Simulation summary

crystal	symmetry	case	theory	remark	result
In2Ga2As3P	P3m1	+3% biaxial strain in the (10-10) plane, other dimensions held	DFT (PBE)	-	strain-induced change in total energy 18.49 meV atom⁻¹; mean in-plane stress σ_∥ (positive = tensile) 3.549 GPa
α-quartz SiO2	P3221	+3% uniaxial strain along [1-100], other dimensions held	DFT (PBEsol)	-	strain-induced change in total energy 2.185 meV atom⁻¹; longitudinal stress in uniaxial tension (+) or compression (−) 2.316 GPa
pyrochlore bismuth ruthenate	-	-1% biaxial strain parallel to (110)	DFT (r2SCAN)	-	strain-induced change in total energy 3.097 meV atom⁻¹; mean in-plane stress σ_∥ (positive = tensile) -3.784 GPa
Ba3SrO4	Pm-3m	+1.5% shear, axes [110] and [001]	DFT-LDA	-	strain-induced change in total energy 0.530 meV atom⁻¹; σ_shear 0.582 GPa
TaSnSe4	-	sheet, -1% biaxial strain in its plane	PET-MAD-S 1.6 (machine-learned potential)	-	strain-induced change in total energy 2.057 meV atom⁻¹; mean in-plane stress (σ_xx + σ_yy)/2 (negative in compression) -0.793 N/m
Pb2TiTaO6	P4/mmm	-1% uniaxial strain along [100]	SevenNet-l3i5 (machine-learned potential)	-	strain-induced change in total energy 1.082 meV atom⁻¹; longitudinal stress in uniaxial tension (+) or compression (−) -2.667 GPa
Zn5SeTe4	Imm2	+2.25% biaxial strain in (001), no Poisson relaxation	PET-OMat-S+D3(BJ) (machine-learned potential)	-	strain-induced change in total energy 8.894 meV atom⁻¹; mean in-plane stress σ_∥ (positive = tensile) 2.216 GPa
CuAl2-type Zr2Ni	-	[100] axis strained by -4.5%, remaining dimensions unchanged	PET-MAD-S 1.6 (machine-learned potential)	-	strain-induced change in total energy 17.14 meV atom⁻¹; longitudinal stress in uniaxial tension (+) or compression (−) -6.893 GPa
wurtzite SiGe	-	ε_[11-20] = -1.5%, uniaxial	PET-OMAD-S (machine-learned potential)	-	strain-induced change in total energy 1.981 meV atom⁻¹; longitudinal stress in uniaxial tension (+) or compression (−) -1.995 GPa
SnGe	Fmmm	+3.6% shear, axes [100] and [010]	CHGNet 0.3.0 (machine-learned potential)	doubtful: it relaxed to a cell whose proportions differ from the given one's by over 8%	strain-induced change in total energy -2.225 meV atom⁻¹; σ_shear -0.012 GPa
In2PAs	Pm	-0.5% biaxial strain parallel to (001)	GFN1-xTB (tight binding)	-	strain-induced change in total energy 0.439 meV atom⁻¹; mean in-plane stress σ_∥ (positive = tensile) -0.493 GPa
W3MoO12	P4	-3% biaxial strain parallel to (100)	DFT (PBEsol)	-	strain-induced change in total energy 15.76 meV atom⁻¹; mean in-plane stress σ_∥ (positive = tensile) -6.932 GPa